SnTiZn2O6 (#146) (wavelength: 800) was studied in at 800 nm, r2SCAN carried to HSE06's gap by Miller's rule, where its highest phase-matchable effective SHG coefficient at 800 nm equals 0.00 pm/V, its d_eff²/n³ for phase-matched SHG at 800 nm equals 0.00 pm²/V², its d_powder at 800 nm equals 3.60 pm/V and its largest second-harmonic d coefficient for all-parallel polarisations at a fundamental wavelength of 800 nm equals 6.30 pm/V.